Computed values

| compound | symmetry | system | theory | remark | result |
|---|---|---|---|---|---|
| InxGa1−xN (x = 0.125)/InxAl1−xN (x = 0.25) heterojunction on GaN(10−10) | - | - | HSE06 + SOC | this method failed a lab check: barrier for holes | hole barrier from the first layer into the second 0.417 eV |
| Cd(0001) on TiAl-terminated Ti3AlC(001) | - | - | r2SCAN+rVV10 | - | work of separation 1.70 J/m²; work of adhesion (at most twice the metal's surface energy) 0.919 J/m²; contact angle 0 degrees; spacing 2.36 Å |
| AgCl(110)/Dy2O3(110) heterojunction | - | - | r2SCAN+rVV10 with HSE06 band edges | 4f levels left out | valence offset (film less substrate) 1.37 eV; conduction offset (film less substrate) -1.76 eV |
| Sc3P | Pnma | - | r²SCAN | - | bulk modulus 78 GPa |
| Pna21 ZnGeN2(010) on R-3 SbI3(10-11) | - | - | r2SCAN+rVV10 | - | work of separation 0.431 J/m²; shortest distance across 2.16 Å; interface dipole 0.336 eV |
| β-(InxGa1−x)2O3 (x = 0.125)/β-Al0.25In0.5Ga1.25O3 heterojunction on β-Al0.25In0.5Ga1.25O3(−201) | - | - | a dielectric-dependent hybrid + SOC | - | electron barrier from the first layer into the second 0.136 eV; calculated first layer's gap 4.60 eV; calculated second layer's gap 4.55 eV |
| Cu2ZnSiS4(010) on top of InGaSb2(100) [zincblende (110)] | - | - | r2SCAN+rVV10 | - | work of separation 0.559 J/m²; shortest distance across 2.58 Å; interface dipole 0.124 eV |
| BaS(100) on top of BiOF(001) | - | - | r2SCAN+rVV10 | - | work of separation 0.505 J/m²; shortest distance across 2.61 Å; interface dipole -0.169 eV |
| InGaTeO6 | P321 | partner: Ag(001) | r2SCAN+rVV10 | - | work of adhesion to Ag(001) by r2SCAN+rVV10 1.65 J/m²; wetting ratio with Ag(001) by r2SCAN+rVV10 0.65; energy of the interface with Ag(001) by r2SCAN+rVV10 1.47 J/m² |
| Fm-3m Rh(110) on P63/mmc BN(0001) | - | - | r2SCAN+rVV10 | - | shortest distance across 2.29 Å; interface dipole 0.949 eV |
| Ir(111) on top of trigonal SiO2(10-11), fit 3 | - | - | r2SCAN+rVV10 | - | shortest distance across 1.99 Å |
| PrCd(100) on top of SrO(100) | - | - | r2SCAN+rVV10 | this method failed a lab check: work of separation | work of separation 0.816 J/m² |